r2SCAN+rVV10 and r2SCAN gives tetragonal CuIn₅Se₄S₄ (P4̄2m, no. 111) a hole polaron mass of 2.6 m_e.
r2SCAN+rVV10 and r2SCAN predicts that rhombohedral Mg₃Al₂Se₆ (R3, no. 146) has a hole polaron mass of 2.7 m_e.
r2SCAN meta-GGA predicts that tetragonal Ti₂Ni₂InBi (I4̄2d, no. 122) has a hole polaron mass of 1.4 m_e.
r2SCAN meta-GGA predicts that monoclinic MgBe₂Se₃ (Cc, no. 9) has a hole polaron mass of 0.96 m_e.
r2SCAN meta-GGA predicts that Cu2AlBS4 (I-4) has a hole polaron mass of 1.6 m_e.
r2SCAN+rVV10 and r2SCAN predicts that ZnGaAlTeSe3 (P1) has a hole polaron mass of 0.56 m_e.
r2SCAN meta-GGA gives triclinic barium hexatitanate (BaTi₆O₁₃) (P1̄, no. 2) a hole polaron mass of 13 m_e.
r2SCAN+rVV10 and r2SCAN gives InGeS3 (P-31m) a hole polaron mass of 1.9 m_e.
r2SCAN meta-GGA predicts that orthorhombic zinc tantalate (ZnTa₂O₆) (Imm2, no. 44) has a hole polaron mass of 5.4 m_e.
r2SCAN meta-GGA gives cubic In₃AlP₄ (P4̄3m, no. 215) a hole polaron mass of 0.62 m_e.
r2SCAN+rVV10 and r2SCAN predicts that Ba2SrCaSe4 (P2/m) has a hole polaron mass of 1.1 m_e.
r2SCAN meta-GGA predicts that kesterite-type copper zinc silicon selenide has a hole polaron mass of 0.89 m_e.